Simulation summary

zinc borate phosphate (Zn3(BO3)(PO4)) (space group Pna21, orthorhombic) by evGW0 from r2SCAN -> evGW0 direct band gap 6.79 eV